First-principles data

1. Ga2TaNbO8 in P2: HSE06 (remark: without LO-TO splitting) ω_max(Γ) 847 1/cm